{"compound": "NbTaN2", "space_group": "No. 187", "method": "PBE", "bulk modulus K [GPa]": 326}